Simulation summary

| Formula | System | Theory | Remark | Result |
|---|---|---|---|---|
| hydroxylated α-cristobalite SiO2(101) (4.9 OH/nm², single silanols) | etch step (*O)2(*S)SiF + HCl(g) → (*O)2SiClF + *SH (HCl breaking the Si-S back bond; S in place of one of the site's O neighbours), 1.63 nm² supercell | transition-state theory on HSE06-D3(BJ)//r2SCAN+rVV10 with a CCSD(T) cluster correction | r2SCAN+rVV10 missed its lab check on barriers | log10 of the reaction rate per free site in s⁻¹ from the gas phase at 1 Torr and 25 °C -18.4; log10 of the reaction rate per free site in s⁻¹ from the gas phase at 1 Torr and 250 °C -9.3; log10 of the reaction rate per free site in s⁻¹ from the gas phase at 1 Torr and 600 °C -4.4; log10(k/s⁻¹) for barrier crossing from the adsorbed state at 25 °C -13.5; log10(k/s⁻¹) for barrier crossing from the adsorbed state at 250 °C -2.7; log10(k/s⁻¹) for barrier crossing from the adsorbed state at 600 °C 3.1 |
| InGaZnO4 in a low-density amorphous state at 5.53 g/cm³ | O atom (of a hydroxyl; neighbours In at 2.09 Å (which has 5 O), In at 2.14 Å (6 O), In at 2.52 Å (7 O); H at 0.996 Å; 1.0 Å from the defect) at interstitial H (charge +1; as a hydroxyl; nearest metals Zn at 2.5 Å, In at 2.6 Å, In at 2.6 Å, In at 2.7 Å and Ga at 2.9 Å), 1 eV smearing, energy calibration from the experimental ZnO peak position | r2SCAN with half a core hole | not checked against measurements; a learned potential made the glass | O K-edge absorption cross section at the 1st of 2 peaks 0.69 Mb; O K-edge XANES peak height (absolute cross section, 2nd of 2 peaks) 1.53 Mb |